Computed values

We ran r2SCAN on ThOs2Ge2 (I4/mmm, #139) and found that its coherence length without defects in r2SCAN is 2613 nm, its London penetration depth without defects in r2SCAN is 56 nm, its product of λ and the phonons' mean square energy in r2SCAN is 84 meV² and its logarithmic mean energy of the phonons that couple in r2SCAN is 11.4 meV. We ran vdW-DF3-opt2 on Zn2P2Se6 (P-1) and found that its volume is 23.9 Å³ per atom. We ran r2SCAN on Ba3Ge5 (Cmcm, #63) and found that its volume is 29.2 Å³ per atom. We ran r²SCAN+rVV10 on K11Na10Cl21 (Imm2, #44) (remark: without LO-TO splitting) and found that its top optical phonon is 230 cm⁻¹. When Zr4P3Te2 (R-3m, #166) is calculated with r²SCAN+rVV10, the highest plasma frequency of any direction is 4.25 eV and the difference between the highest and the lowest plasma frequency is 3.43 eV. When Li2GeTeO6 (R3, #146) is calculated with r2SCAN, the mean electron mass is 0.55 electron masses. In the lab, BaIF (P4/nmm) shows a density of 5.45 g/cm³ (Eu-doped). We ran r2SCAN on matlockite-type BaIF (P4/nmm) and found that its density is 5.34 g/cm³, its energy above competing phases is -65 meV/atom and its cohesive energy is 4.59 eV/atom. We ran r²SCAN with spin-orbit coupling on PbMgZn2Te4 (R3m, #160) and found that its share of the conduction edge's spins on one axis in r2SCAN is 50 %, its spin splitting at the conduction edge in r2SCAN is 36 meV, its share of the valence edge's spins on one axis in r2SCAN is 50 %, its spin splitting at the valence edge in r2SCAN is 159 meV and its linear coefficient of the conduction edge's spin splitting in r2SCAN is 0.84 eV Å. When Hg3(SeO4)(TeO3)2 (P21) is calculated with r²SCAN+rVV10, the density is 7.60 g/cm³, the energy above competing phases is 40 meV/atom and the cohesive energy is 3.21 eV/atom. When Ta2Ge (I4/mcm, #140) (element: Ta) is calculated with r²SCAN+rVV10, the field gradient Vzz at Ta is 12.75 10²¹ V/m², the asymmetry η of the gradient at Ta is 0.90, the quadrupole coupling of ¹⁸¹Ta is 977.33 MHz and the frequency of ¹⁸¹Ta's highest NQR line is 191 MHz. We ran HSE06 on Li2Si3B2O10 (P3121, #152) and found that its calculated band gap is 7.73 eV. We ran r2SCAN on MoMn2B4 (Immm, #71) and found that its root-mean-square Fermi velocity is 4.62 10⁵ m/s and its excess of the majority spin's squared plasma frequency over the minority's is -3.7 eV². We ran r²SCAN, of the electrons alone, at long wavelengths on CoAlV2O8 (P2, #3) and found that its refractive index is 3.164 and its birefringence is 0.367. When K2PdSeS (C2/m, #12) is calculated with r²SCAN, of the electrons alone, at long wavelengths, the birefringence is 1.011 and the refractive index is 2.371. When Lu2Sc2NH4 (P-3m1, #164) (wavelength: 720, thickness: 10) is calculated with PBE, the chroma C* is 9, the share of sunlight that a flat surface absorbs is 56 %, the transmittance of daylight through a film 10 nm thick is 44 %, the width of the hyperbolic range of photon energy is 0.08 eV and the contrast of the reflectance between polarisations at 720 nm is 2 points. We ran an optimally tuned hybrid with spin-orbit coupling on Cu2BeSiS4 (I-42m, #121) and found that its calculated band gap is 2.96 eV. When LiScPt (F-43m, #216) is calculated with PBE, the net moment is 0.00 μB per atom. When Pb2(BO3)F (P321, #150) is calculated with HSE06, the calculated least direct gap is 4.68 eV. We ran r2SCAN on LiScF4 (I41/a) and found that its electronic permittivity is 2.44, its lowest optical vibration is 157 cm⁻¹, its highest vibration at Γ, with the longitudinal shift is 650 cm⁻¹ and its frequency of Li in step with its own copies is 438 cm⁻¹. We ran r²SCAN+D4 on FeOCl-type ZrNBr and found that its hole mass in the lightest direction is 0.41 mₑ, its hole mass in the heaviest direction is 14.75 mₑ, its holes' distance to the next band at their edge is 0.50 eV and its mean hole mass within the layers is 0.57 mₑ. We ran r²SCAN+rVV10 on K2TiBr6 (Fm-3m) and found that its volume is 30.1 Å³ per atom. We ran r²SCAN+rVV10 on Zn(OH)I (Cc, #9) and found that its lowest optical vibration at Γ is 57 cm⁻¹, its highest vibration at Γ, with the longitudinal shift is 3690 cm⁻¹ and its mean frequency of the polar vibrations is 108 cm⁻¹. We ran PBE on YbZnGaH (P4/nmm, #129) and found that its calculated band gap is 0.00 eV. When Cs3OCl (P63/mmc, #194) is calculated with the Bethe-Salpeter equation (on r²SCAN's bands), the binding energy of the lowest singlet exciton by the Bethe-Salpeter equation is 0.562 eV and the height of the lowest singlet exciton above the lowest triplet is 11.3 meV.